- full-Heusler Co2GaV, substitutional Ir on the Co site (Ir_Co), 25% Ir: LDA (remark: doubtful: the smearing may have much effect on the result) M_tot per cell 3.516 Bohr magnetons, maximum local spin moment 1.031 Bohr magnetons
- (010)-oriented La6S2SbTe3 surface [C2/m], 19.6 Å film: HSE06 density of states within about 0.2 eV of the Fermi energy 0.436 states/eV per atom
- Cd6MgZnS8 [Pm]: GW (G0W0@HSE06) theoretical band-gap energy 2.68 eV
- CaIn9La2 [P4/mmm]: TM density of states within about 0.4 eV of the Fermi energy 0.508 states/eV per atom
- MgPbSnTe4Zn [P2/m]: BEEF-vdW ΔEf -0.39 eV per atom
- AuTiZn2 [F-43m]: rev-vdW-DF2 theoretical band-gap energy 0.00 eV
- Fe4MgTi [F-43m], substitutional Ag on the Mg site (Ag_Mg), 1 in 4: PBEsol+DMFT largest long-lived d-shell local moment in the paramagnetic state 1.298 Bohr magnetons, largest instantaneous d-shell moment m_inst 2.147 Bohr magnetons
- C2CrMo3N2 [P3m1]: SevenNet-l3i5 (machine-learned potential) lowest Γ-point phonon frequency excluding acoustic modes (imaginary reported as negative) 41.91 cm⁻¹
- (11-20)-oriented SnTe2 surface [P-3m1], 10.7 Å film: PBEsol mean distance to the closest neighbouring atom 2.951 angstrom, slab thickness between the outermost nuclei 8.481 angstrom, minimum distance between any two atoms 2.913 angstrom
- Pt5Se9Te [P3m1], neutral missing Se atom (v_Se) (site 2 of 9), 60-atom cell: HSE06+D3(BJ) density of states within about 0.4 eV of the Fermi energy 0.177 states/eV per atom
- CrNa2ScSe4 [P2/m]: PBEsol+DMFT largest long-lived d-shell local moment in the paramagnetic state 3.299 Bohr magnetons, largest instantaneous d-shell moment m_inst 3.490 Bohr magnetons
- (001)-oriented B4Mg surface [Pnma], 7.4 Å film: LDA electron affinity 3.95 eV
- F5NaORb2Zr [I4mm]: HSE06 theoretical largest gap near EF 6.876 eV, theoretical HOMO-LUMO gap 6.876 eV
- (110)-oriented Sc4ZnZr surface [P4/mmm], 6.8 Å film: HSE06 (remark: doubtful: it includes the strain energy of another functional's geometry) surface energy σ 1.35 J/m²
- InPd5Se [P4/mmm], substitutional Sn on the In site (Sn_In), 1 in 4: r²SCAN lattice constant a 4.047 angstrom, cell parameter along the c axis 7.087 angstrom, average distance from the dopant site to its 12 nearest neighbors 2.830 angstrom, relative change in mean atomic volume 0.251 %
- (11-20)-oriented O6PtSrTe surface [P312], 7.9 Å film: r²SCAN theoretical band-gap energy 0.74 eV